tetragonal PuSb (P4/mmm); r²SCAN+rVV10; main component Vzz of the EFG tensor at Sb: -7.16 ×10²¹ V/m²; asymmetry parameter of the electric field gradient at Sb: 0.00; Sb quadrupolar coupling magnitude: 94.1 MHz; maximum antimony nuclear quadrupole resonance (NQR) frequency: 28.2 MHz
monoclinic Sr2GeSbAs (P21/m); r²SCAN+rVV10; main component Vzz of the EFG tensor at Ge: -9.92 ×10²¹ V/m²; asymmetry parameter of the electric field gradient at Ge: 0.55; Ge quadrupolar coupling magnitude: 47.0 MHz; maximum germanium nuclear quadrupole resonance (NQR) frequency: 7.64 MHz; main component Vzz of the EFG tensor at Sb: -26.2 ×10²¹ V/m²; asymmetry parameter of the electric field gradient at Sb: 0.78
BaPdAg2Ga4 (R-3m); DFT (r2SCAN); main component Vzz of the EFG tensor at Ba: -2.74 ×10²¹ V/m²; asymmetry parameter of the electric field gradient at Ba: 0.00; Ba quadrupolar coupling magnitude: 15.6 MHz; maximum barium nuclear quadrupole resonance (NQR) frequency: 7.81 MHz; main component Vzz of the EFG tensor at Pd: -1.81 ×10²¹ V/m²; asymmetry parameter of the electric field gradient at Pd: 0.00
GdCo2Ge2 (I4/mmm); DFT (r2SCAN); main component Vzz of the EFG tensor at Gd: -4.53 ×10²¹ V/m²; asymmetry parameter of the electric field gradient at Gd: 0.00; Gd quadrupolar coupling magnitude: 139 MHz; maximum gadolinium nuclear quadrupole resonance (NQR) frequency: 69.6 MHz; main component Vzz of the EFG tensor at Co: -3.76 ×10²¹ V/m²; asymmetry parameter of the electric field gradient at Co: 0.00
monoclinic Cs2CeSnSe4 (P2/m); r²SCAN+rVV10; main component Vzz of the EFG tensor at Sn: 1.82 ×10²¹ V/m²; asymmetry parameter of the electric field gradient at Sn: 0.22
monoclinic CuMgInTe3 (Cm); r²SCAN+rVV10; main component Vzz of the EFG tensor at Cu: -1.57 ×10²¹ V/m²; asymmetry parameter of the electric field gradient at Cu: 0.98; Cu quadrupolar coupling magnitude: 8.37 MHz; maximum copper nuclear quadrupole resonance (NQR) frequency: 4.81 MHz; main component Vzz of the EFG tensor at Mg: -0.39 ×10²¹ V/m²; asymmetry parameter of the electric field gradient at Mg: 0.76
monoclinic Ca3YTi4O12 (Pm); r²SCAN+U; main component Vzz of the EFG tensor at Y: -5.29 ×10²¹ V/m²; asymmetry parameter of the electric field gradient at Y: 0.14
tetragonal ZrRhIrSn (I-4m2); DFT (r2SCAN); main component Vzz of the EFG tensor at Zr: -3.03 ×10²¹ V/m²; asymmetry parameter of the electric field gradient at Zr: 0.00; Zr quadrupolar coupling magnitude: 12.9 MHz; maximum zirconium nuclear quadrupole resonance (NQR) frequency: 3.87 MHz; main component Vzz of the EFG tensor at Rh: -5.28 ×10²¹ V/m²; asymmetry parameter of the electric field gradient at Rh: 0.00
monoclinic Rb2NpBr4F2 (C2/m); r²SCAN+U; main component Vzz of the EFG tensor at Rb: 1.98 ×10²¹ V/m²; asymmetry parameter of the electric field gradient at Rb: 0.60; Rb quadrupolar coupling magnitude: 6.38 MHz; maximum rubidium nuclear quadrupole resonance (NQR) frequency: 3.37 MHz; main component Vzz of the EFG tensor at Br: 11.6 ×10²¹ V/m²; asymmetry parameter of the electric field gradient at Br: 0.65
hexagonal YbZnPb (P63mc); DFT (r2SCAN); main component Vzz of the EFG tensor at Zn: 2.04 ×10²¹ V/m²; asymmetry parameter of the electric field gradient at Zn: 0.00; Zn quadrupolar coupling magnitude: 6.01 MHz; maximum zinc nuclear quadrupole resonance (NQR) frequency: 1.80 MHz; main component Vzz of the EFG tensor at Pb: 6.08 ×10²¹ V/m²; asymmetry parameter of the electric field gradient at Pb: 0.00
cubic CrFe7 (Fm-3m); DFT (r2SCAN); main component Vzz of the EFG tensor at Cr: 0.00 ×10²¹ V/m²
Hf6Fe5Rh (Immm); DFT (r2SCAN); main component Vzz of the EFG tensor at Rh: -1.65 ×10²¹ V/m²; asymmetry parameter of the electric field gradient at Rh: 0.63
Li4AlIrO6 (C2); DFT (r2SCAN); main component Vzz of the EFG tensor at Al: -0.29 ×10²¹ V/m²; asymmetry parameter of the electric field gradient at Al: 0.74; Al quadrupolar coupling magnitude: 1.04 MHz; maximum aluminum nuclear quadrupole resonance (NQR) frequency: 0.286 MHz
orthorhombic ScNiRuAl (Pmmm); DFT (r2SCAN); main component Vzz of the EFG tensor at Sc: -2.30 ×10²¹ V/m²; asymmetry parameter of the electric field gradient at Sc: 0.50; Sc quadrupolar coupling magnitude: 12.2 MHz; maximum scandium nuclear quadrupole resonance (NQR) frequency: 2.55 MHz; main component Vzz of the EFG tensor at Ni: -1.92 ×10²¹ V/m²; asymmetry parameter of the electric field gradient at Ni: 0.63
rhombohedral DyH2Br (R-3m); r²SCAN+rVV10; main component Vzz of the EFG tensor at Br: 3.98 ×10²¹ V/m²; asymmetry parameter of the electric field gradient at Br: 0.00; Br quadrupolar coupling magnitude: 29.7 MHz; maximum bromine nuclear quadrupole resonance (NQR) frequency: 14.9 MHz
orthorhombic Sc2Ni4Zn5 (Fmmm); DFT (r2SCAN); main component Vzz of the EFG tensor at Sc: 6.74 ×10²¹ V/m²; asymmetry parameter of the electric field gradient at Sc: 0.09; Sc quadrupolar coupling magnitude: 35.9 MHz; maximum scandium nuclear quadrupole resonance (NQR) frequency: 7.68 MHz; main component Vzz of the EFG tensor at Ni: 2.34 ×10²¹ V/m²; asymmetry parameter of the electric field gradient at Ni: 0.10
PdCu2Au6 (C2/m); DFT (r2SCAN); main component Vzz of the EFG tensor at Pd: -0.47 ×10²¹ V/m²; asymmetry parameter of the electric field gradient at Pd: 0.95; Pd quadrupolar coupling magnitude: 7.55 MHz; maximum palladium nuclear quadrupole resonance (NQR) frequency: 2.01 MHz; main component Vzz of the EFG tensor at Cu: 0.83 ×10²¹ V/m²; asymmetry parameter of the electric field gradient at Cu: 0.20
monoclinic PtVTe4 (P2/m); r²SCAN+rVV10; main component Vzz of the EFG tensor at V: -6.34 ×10²¹ V/m²; asymmetry parameter of the electric field gradient at V: 0.44; V quadrupolar coupling magnitude: 7.97 MHz; maximum vanadium nuclear quadrupole resonance (NQR) frequency: 1.67 MHz
rhombohedral Sr3YIr8 (R3m); DFT (r2SCAN); main component Vzz of the EFG tensor at Y: -0.17 ×10²¹ V/m²; asymmetry parameter of the electric field gradient at Y: 0.00
SrMg3Ag2 (P6/mmm); DFT (r2SCAN); main component Vzz of the EFG tensor at Ag: 5.49 ×10²¹ V/m²; asymmetry parameter of the electric field gradient at Ag: 0.15
VNi8B2 (C2/m); DFT (r2SCAN); main component Vzz of the EFG tensor at V: -0.65 ×10²¹ V/m²; asymmetry parameter of the electric field gradient at V: 0.61; V quadrupolar coupling magnitude: 0.816 MHz; maximum vanadium nuclear quadrupole resonance (NQR) frequency: 0.168 MHz; main component Vzz of the EFG tensor at B: 0.35 ×10²¹ V/m²; asymmetry parameter of the electric field gradient at B: 0.59
orthorhombic MgIr3 (Imm2); DFT (r2SCAN); main component Vzz of the EFG tensor at Mg: 1.75 ×10²¹ V/m²; asymmetry parameter of the electric field gradient at Mg: 0.30; Mg quadrupolar coupling magnitude: 8.43 MHz; maximum magnesium nuclear quadrupole resonance (NQR) frequency: 2.48 MHz
monoclinic Rb2Cd3Br8 (C2/m); r²SCAN+rVV10; main component Vzz of the EFG tensor at Rb: -3.93 ×10²¹ V/m²; asymmetry parameter of the electric field gradient at Rb: 0.24; Rb quadrupolar coupling magnitude: 12.7 MHz; maximum rubidium nuclear quadrupole resonance (NQR) frequency: 6.40 MHz
Sc3Ru3SiP2 (P-62m); DFT (r2SCAN); main component Vzz of the EFG tensor at Sc: -1.91 ×10²¹ V/m²; asymmetry parameter of the electric field gradient at Sc: 0.54; Sc quadrupolar coupling magnitude: 10.1 MHz; maximum scandium nuclear quadrupole resonance (NQR) frequency: 2.11 MHz; main component Vzz of the EFG tensor at Ru: 3.26 ×10²¹ V/m²; asymmetry parameter of the electric field gradient at Ru: 0.19